Calculated properties

amorphous In-Zn mixed oxide with a molar In-to-Zn ratio of 2:1, O atom (bonded to 3 In; 3.03 Å from the defect) at an O vacancy holding one H (charge +1; as H on metal; the missing O was bonded to 3 In and 1 Zn; nearest metals In at 2.1 Å, Zn at 2.4 Å, In at 2.6 Å, In at 2.7 Å and In at 3.0 Å) | HSE06 on r2SCAN geometries (remark: such values missed their lab check; a learned potential made the glass; includes a lasting rearrangement of the glass) | ¹⁷O quadrupolar coupling constant C_Q: 5.79 MHz
amorphous Ga-Zn mixed oxide with a molar Ga-to-Zn ratio of 1:1, O atom (neighbours Ga at 1.91 Å (which has 4 O), Zn at 1.96 Å (3 O), Zn at 2.07 Å (4 O), Zn at 2.14 Å (4 O); 3.06 Å from the defect) at an O vacancy with one H 2.2 Å away (charge -1; as H on metal; the missing O was bonded to 1 Ga and 3 Zn; the metals nearest to the vacant site are Ga at 1.5 Å, Zn at 1.7 Å, Zn at 1.8 Å, Zn at 2.0 Å and Ga at 3.3 Å) | HSE06 on r2SCAN geometries (remark: such values missed their lab check; a learned potential made the glass; metals trap two of the electrons) | ¹⁷O quadrupolar coupling constant C_Q: 1.81 MHz | quadrupolar asymmetry: 0.36
amorphous In-Ga mixed oxide with a molar In-to-Ga ratio of 2:1, O atom (bonded to 1 In and 2 Ga at 1.83 to 2.19 Å), pristine, quenched model 3 | HSE06 on r2SCAN geometries (remark: such values missed their lab check; a learned potential made the glass) | ¹⁷O quadrupolar coupling constant C_Q: 6.43 MHz
amorphous Ga-Zn mixed oxide with a molar Ga-to-Zn ratio of 5:1, O atom (bonded to 4 Ga; 2.83 Å from the defect) at an O vacancy holding two H (charge 0; as two H on metals; the missing O was bonded to 3 Ga; nearest metals Ga at 1.9 Å, Ga at 2.1 Å, Ga at 2.6 Å, Ga at 3.0 Å and Ga at 3.4 Å) | HSE06 on r2SCAN geometries (remark: such values missed their lab check; a learned potential made the glass) | ¹⁷O quadrupolar coupling constant C_Q: 3.14 MHz
amorphous phase of In-Ga-Zn-O with 3:2:1 cation stoichiometry, O atom (bonded to 2 In and 1 Ga; 2.74 Å from the defect) at an O vacancy holding one H (charge -1; as H on metal; the missing O was bonded to 2 In and 2 Ga; nearest metals Ga at 1.7 Å, Ga at 1.9 Å, In at 2.9 Å, In at 3.4 Å and In at 3.4 Å) | HSE06 on r2SCAN geometries (remark: such values missed their lab check; a learned potential made the glass; it may ionize in a larger cell; metals trap two of the electrons, and in HSE06 such forms are almost never as stable as charge +1; includes a lasting rearrangement of the glass) | ¹⁷O quadrupolar coupling constant C_Q: 5.81 MHz
amorphous In-Ga oxide (In:Ga = 1:5), O atom (bonded to 1 In and 2 Ga; 3.59 Å from the defect) at an O vacancy with one H 2.8 Å away (charge -1; as H on metal; the missing O was bonded to 3 Ga; the metals nearest to the vacant site are Ga at 1.5 Å, Ga at 1.7 Å, Ga at 2.2 Å, Ga at 3.2 Å and Ga at 3.3 Å) | HSE06 on r2SCAN geometries (remark: such values missed their lab check; a learned potential made the glass; metals trap two of the electrons, and in HSE06 such forms are almost never as stable as charge +1) | ¹⁷O quadrupolar coupling constant C_Q: 4.54 MHz
amorphous phase of In-Ga-Zn-O with 5:1:6 cation stoichiometry, O atom (bonded to 1 In and 2 Zn; to 1 In and 3 Zn without the defect; 2.69 Å from the defect) at an O vacancy holding one H (charge +1; as H on metal; the missing O was bonded to 2 In and 1 Ga; nearest metals Ga at 1.8 Å, In at 2.5 Å, In at 2.5 Å, Zn at 3.2 Å and In at 3.6 Å) | HSE06 on r2SCAN geometries (remark: such values missed their lab check; a learned potential made the glass) | ¹⁷O quadrupolar coupling constant C_Q: 4.76 MHz
amorphous phase of In-Ga-Zn-O with 1:4:1 cation stoichiometry, O atom (bonded to 2 In and 2 Ga; to 1 In and 2 Ga without the defect; 3.30 Å from the defect) at an O vacancy (charge 0; the missing O was bonded to 1 In and 2 Ga; nearest metals Ga at 1.8 Å, In at 1.8 Å, Ga at 2.6 Å, Ga at 3.3 Å and Ga at 3.3 Å) | DFT (r2SCAN) (remark: such values missed their lab check; a learned potential made the glass) | ¹⁷O quadrupolar coupling constant C_Q: 2.95 MHz | quadrupolar asymmetry: 0.39
amorphous In-Ga mixed oxide with a molar In-to-Ga ratio of 3:1, O atom (bonded to 2 In and 1 Ga; 2.87 Å from the defect) at interstitial H (charge -1; as H on metal; nearest metals In at 1.8 Å, In at 1.9 Å, Ga at 2.8 Å, In at 3.1 Å and In at 3.4 Å) | LAK on r2SCAN geometries (remark: such values missed their lab check; a learned potential made the glass; usually not the lowest form at this charge) | ¹⁷O quadrupolar coupling constant C_Q: 5.41 MHz
amorphous In-Zn oxide (In:Zn = 1:2), O atom (bonded to 1 In and 2 Zn; 3.33 Å from the defect) at an O vacancy holding one H (charge -1; as H on metal; the missing O was bonded to 5 Zn; nearest metals Zn at 1.8 Å, Zn at 1.9 Å, Zn at 2.1 Å, Zn at 2.2 Å and Zn at 2.3 Å) | HSE06 on r2SCAN geometries (remark: such values missed their lab check; a learned potential made the glass; it may ionize in a larger cell; metals trap two of the electrons, and in HSE06 such forms are almost never as stable as charge +1) | ¹⁷O quadrupolar coupling constant C_Q: 5.01 MHz
amorphous phase of In-Ga-Zn-O with 4:1:1 cation stoichiometry, O atom (bonded to 2 In and 1 Zn; 3.29 Å from the defect) at an O vacancy (charge 0; the missing O was bonded to 3 In; nearest metals In at 1.7 Å, In at 2.1 Å, In at 2.5 Å, In at 3.1 Å and In at 3.1 Å) | LAK on r2SCAN geometries (remark: such values missed their lab check; a learned potential made the glass; it may ionize in a larger cell) | ¹⁷O quadrupolar coupling constant C_Q: 4.05 MHz
amorphous Ga2O3, O atom (bonded to 3 Ga at 1.82 to 2.00 Å) (the 2nd highest in coupling of 3 such), defect-free, quenched sample 8 | DFT (r2SCAN) (remark: such values missed their lab check; a learned potential made the glass) | ¹⁷O quadrupolar coupling constant C_Q: 4.81 MHz | quadrupolar asymmetry: 0.52
amorphous In-Ga mixed oxide with a molar In-to-Ga ratio of 1:2, O atom (bonded to 3 Ga; 3.58 Å from the defect) at interstitial H (charge +1; as a hydroxyl; nearest metals Ga at 2.3 Å, Ga at 2.7 Å, In at 2.7 Å, Ga at 2.8 Å and Ga at 2.9 Å) | DFT (r2SCAN) (remark: such values missed their lab check; a learned potential made the glass; includes a lasting rearrangement of the glass) | ¹⁷O quadrupolar coupling constant C_Q: -5.03 MHz | quadrupolar asymmetry: 0.89
amorphous phase of In-Ga-Zn-O with 10:1:1 cation stoichiometry, O atom (of a hydroxyl; neighbours Zn at 1.93 Å (which has 5 O), In at 2.08 Å (6 O); H at 0.996 Å; 1.0 Å from the defect) at interstitial H (charge +1; as a hydroxyl; nearest metals In at 2.6 Å, In at 2.6 Å, Zn at 2.7 Å, In at 2.8 Å and In at 3.3 Å) | DFT (r2SCAN) (remark: such values missed their lab check; a learned potential made the glass; the sign means little, as η is near 1) | ¹⁷O quadrupolar coupling constant C_Q: 4.00 MHz | quadrupolar asymmetry: 0.97
amorphous phase of In-Ga-Zn-O with 2:3:1 cation stoichiometry, O atom (bonded to 2 Ga and 2 Zn; 3.46 Å from the defect) at an O vacancy with one H 3.9 Å away (charge -1; as H on metal; the missing O was bonded to 1 In, 2 Ga and 1 Zn; the metals nearest to the vacant site are Zn at 1.5 Å, Ga at 1.8 Å, Ga at 2.1 Å, Zn at 2.6 Å and In at 3.6 Å) | LAK on r2SCAN geometries (remark: such values missed their lab check; a learned potential made the glass; metals trap two of the electrons, and in HSE06 such forms are almost never as stable as charge +1) | ¹⁷O quadrupolar coupling constant C_Q: -3.14 MHz
amorphous In-Ga-Zn oxide (In:Ga:Zn = 1:2:1), O atom (bonded to 1 In, 1 Ga and 1 Zn; 2.64 Å from the defect) at interstitial H (charge -1; as a hydroxyl; nearest metals In at 2.5 Å, Zn at 2.6 Å, In at 2.7 Å, In at 2.7 Å and Zn at 2.8 Å) | LAK on r2SCAN geometries (remark: such values missed their lab check; a learned potential made the glass; it may ionize in a larger cell; metals trap two of the electrons, and in HSE06 such forms are almost never as stable as charge +1; includes a lasting rearrangement of the glass) | ¹⁷O quadrupolar coupling constant C_Q: 4.42 MHz
amorphous Ga-Zn oxide (Ga:Zn = 2:1), O atom (bonded to 2 Ga and 1 Zn; 3.13 Å from the defect) at an O vacancy (charge +2; the missing O was bonded to 2 Ga and 2 Zn; nearest metals Ga at 2.1 Å, Zn at 2.2 Å, Ga at 2.4 Å, Ga at 3.5 Å and Zn at 3.5 Å) | HSE06 on r2SCAN geometries (remark: such values missed their lab check; a learned potential made the glass; includes a lasting rearrangement of the glass) | ¹⁷O quadrupolar coupling constant C_Q: 5.97 MHz
amorphous InGaZnO4 (cooled at 3 K/ps), O atom (bonded to 1 In and 2 Ga; 2.87 Å from the defect) at an O vacancy (charge +2; the missing O was bonded to 1 In and 1 Ga; nearest metals In at 2.3 Å, Zn at 2.9 Å, Ga at 3.1 Å, In at 3.2 Å and In at 3.3 Å) | LAK on r2SCAN geometries (remark: such values missed their lab check; a learned potential made the glass; includes a lasting rearrangement of the glass) | ¹⁷O quadrupolar coupling constant C_Q: 4.84 MHz
amorphous phase of In-Ga-Zn-O with 2:1:3 cation stoichiometry, O atom (bonded to 3 In; to 3 In and 1 Zn without the defect; 2.45 Å from the defect) at an O vacancy (charge +2; the missing O was bonded to 3 In and 1 Zn; nearest metals In at 2.1 Å, In at 2.4 Å, In at 2.7 Å, Zn at 2.8 Å and Zn at 3.4 Å) | LAK on r2SCAN geometries (remark: such values missed their lab check; a learned potential made the glass; includes a lasting rearrangement of the glass) | ¹⁷O quadrupolar coupling constant C_Q: 3.43 MHz
amorphous In-Ga oxide (In:Ga = 1:1), O atom (bonded to 2 In and 1 Ga at 1.85 to 2.16 Å), defect-free, quenched sample 7 | HSE06 on r2SCAN geometries (remark: such values missed their lab check; a learned potential made the glass) | ¹⁷O quadrupolar coupling constant C_Q: 5.95 MHz
amorphous Ga-Zn mixed oxide with a molar Ga-to-Zn ratio of 1:5, O atom (bonded to 4 Zn; 3.81 Å from the defect) at an O vacancy with one H 2.3 Å away (charge -1; as H on metal; the missing O was bonded to 1 Ga and 3 Zn; the metals nearest to the vacant site are Zn at 1.3 Å, Ga at 1.5 Å, Zn at 2.0 Å, Zn at 2.4 Å and Zn at 3.5 Å) | DFT (r2SCAN) (remark: such values missed their lab check; a learned potential made the glass; metals trap two of the electrons, and in HSE06 such forms are almost never as stable as charge +1) | ¹⁷O quadrupolar coupling constant C_Q: -2.22 MHz | quadrupolar asymmetry: 0.66
amorphous In-Zn mixed oxide with a molar In-to-Zn ratio of 5:1, O atom (neighbours In at 2.12 Å (which has 5 O), In at 2.23 Å (6 O), In at 2.40 Å (6 O), In at 2.43 Å (6 O); 1.73 Å from the defect) at an O vacancy with one H 4.1 Å away (charge +1; as H on metal; the missing O was bonded to 4 In; the metals nearest to the vacant site are In at 2.2 Å, In at 2.3 Å, In at 2.5 Å, In at 2.7 Å and Zn at 2.9 Å) | DFT (r2SCAN) (remark: such values missed their lab check; a learned potential made the glass; the sign means little, as η is near 1) | ¹⁷O quadrupolar coupling constant C_Q: 1.40 MHz | quadrupolar asymmetry: 0.82
amorphous Ga-Zn oxide (Ga:Zn = 1:2), O atom (bonded to 4 Zn at 1.95 to 2.00 Å), defect-free, quenched sample 6 | DFT (r2SCAN) (remark: such values missed their lab check; a learned potential made the glass) | ¹⁷O quadrupolar coupling constant C_Q: -0.87 MHz | quadrupolar asymmetry: 0.80
amorphous phase of In-Ga-Zn-O with 2:1:2 cation stoichiometry, O atom (bonded to 2 Ga and 2 Zn; to 2 Ga and 1 Zn without the defect; 3.16 Å from the defect) at an O vacancy holding one H (charge -1; as H on metal; the missing O was bonded to 2 In and 2 Zn; nearest metals In at 2.0 Å, Zn at 2.0 Å, In at 2.1 Å, Zn at 2.3 Å and Ga at 3.4 Å) | DFT (r2SCAN) (remark: such values missed their lab check; a learned potential made the glass; it may ionize in a larger cell; metals trap two of the electrons, and in HSE06 such forms are almost never as stable as charge +1) | ¹⁷O quadrupolar coupling constant C_Q: 3.63 MHz | quadrupolar asymmetry: 0.57